Simulation summary

Compound	Theory	Remark	Result
amorphous Zr87Sc13 oxynitride with 49% N	r²SCAN+rVV10	a learned potential made the glass	harmonic heat capacity (100 K) 0.172 J/(g K); harmonic heat capacity (150 K) 0.271 J/(g K); harmonic heat capacity (200 K) 0.347 J/(g K); harmonic heat capacity (250 K) 0.404 J/(g K); harmonic heat capacity (300 K) 0.444 J/(g K); harmonic heat capacity (400 K) 0.496 J/(g K)
arsenic-antimony-selenium glass (17 at.% As, 50 at.% Sb and 33 at.% Se)	r²SCAN+rVV10	a learned potential made the glass	harmonic heat capacity (500 K) 0.247 J/(g K); harmonic heat capacity (600 K) 0.248 J/(g K)
amorphous Zn33Sn26In21Ga20 oxide	r²SCAN+rVV10	a learned potential made the glass	harmonic heat capacity (500 K) 0.487 J/(g K); harmonic heat capacity (600 K) 0.502 J/(g K)
amorphous Zr62N38	r2SCAN meta-GGA	a learned potential made the glass; some cells are partly ordered	harmonic heat capacity (500 K) 0.377 J/(g K); harmonic heat capacity (600 K) 0.385 J/(g K)
Al28.3Si7.1Ca3.9O60.6 glass	r²SCAN+rVV10	a learned potential made the glass	harmonic heat capacity (100 K) 0.242 J/(g K); harmonic heat capacity (150 K) 0.410 J/(g K); harmonic heat capacity (200 K) 0.554 J/(g K); harmonic heat capacity (250 K) 0.673 J/(g K); harmonic heat capacity (300 K) 0.768 J/(g K); harmonic heat capacity (400 K) 0.901 J/(g K)
Si28.9Zr8.1O40.9N22 glass	r²SCAN+rVV10	a learned potential made the glass	harmonic heat capacity (100 K) 0.202 J/(g K); harmonic heat capacity (150 K) 0.329 J/(g K); harmonic heat capacity (200 K) 0.438 J/(g K); harmonic heat capacity (250 K) 0.530 J/(g K); harmonic heat capacity (300 K) 0.606 J/(g K); harmonic heat capacity (400 K) 0.718 J/(g K)
amorphous 31.9In2O3–33.3SnO2–27.8ZnO–6.9Ga2O3 (mol%)	r²SCAN+rVV10	a learned potential made the glass	harmonic heat capacity (100 K) 0.174 J/(g K); harmonic heat capacity (150 K) 0.253 J/(g K); harmonic heat capacity (200 K) 0.314 J/(g K); harmonic heat capacity (250 K) 0.358 J/(g K); harmonic heat capacity (300 K) 0.390 J/(g K); harmonic heat capacity (400 K) 0.431 J/(g K)
Ta20.2Al8.8Ba3.6O67.4 glass	r²SCAN+rVV10	a learned potential made the glass	harmonic heat capacity (500 K) 0.398 J/(g K); harmonic heat capacity (600 K) 0.414 J/(g K)
Si36.8Zr2.8O23N37.5 glass	r²SCAN+rVV10	a learned potential made the glass	harmonic heat capacity (100 K) 0.181 J/(g K); harmonic heat capacity (150 K) 0.322 J/(g K); harmonic heat capacity (200 K) 0.450 J/(g K); harmonic heat capacity (250 K) 0.561 J/(g K); harmonic heat capacity (300 K) 0.655 J/(g K); harmonic heat capacity (400 K) 0.796 J/(g K)
Si30.4Y7.1Ca2O34.5N26 glass	r²SCAN+rVV10	a learned potential made the glass	harmonic heat capacity (500 K) 0.806 J/(g K); harmonic heat capacity (600 K) 0.856 J/(g K)
SiSe glass	r²SCAN+rVV10	a learned potential made the glass	harmonic heat capacity (100 K) 0.234 J/(g K); harmonic heat capacity (150 K) 0.305 J/(g K); harmonic heat capacity (200 K) 0.353 J/(g K); harmonic heat capacity (250 K) 0.384 J/(g K); harmonic heat capacity (300 K) 0.405 J/(g K); harmonic heat capacity (400 K) 0.429 J/(g K)
Si0.221B0.324N0.456:H glass (32 at.% H, density 2.492 g/cm³)	r²SCAN+rVV10	a learned potential made the glass	harmonic heat capacity (500 K) 1.37 J/(g K); harmonic heat capacity (600 K) 1.53 J/(g K)
Ga29.6Al10.4O60 glass	r²SCAN+rVV10	a learned potential made the glass	harmonic heat capacity (100 K) 0.200 J/(g K); harmonic heat capacity (150 K) 0.314 J/(g K); harmonic heat capacity (200 K) 0.408 J/(g K); harmonic heat capacity (250 K) 0.482 J/(g K); harmonic heat capacity (300 K) 0.538 J/(g K); harmonic heat capacity (400 K) 0.612 J/(g K)
SiC1.381 glass (density 2.608 g/cm³)	r²SCAN+rVV10	a learned potential made the glass	harmonic heat capacity (500 K) 1.05 J/(g K); harmonic heat capacity (600 K) 1.12 J/(g K)
Ti25.3Hf6.5Ba2.4O65.9 glass	r²SCAN+rVV10	a learned potential made the glass	harmonic heat capacity (100 K) 0.186 J/(g K); harmonic heat capacity (150 K) 0.293 J/(g K); harmonic heat capacity (200 K) 0.378 J/(g K); harmonic heat capacity (250 K) 0.442 J/(g K); harmonic heat capacity (300 K) 0.490 J/(g K); harmonic heat capacity (400 K) 0.551 J/(g K)
SiC0.37 glass (density 2.321 g/cm³)	r²SCAN+rVV10	a learned potential made the glass	harmonic heat capacity (500 K) 0.913 J/(g K); harmonic heat capacity (600 K) 0.951 J/(g K)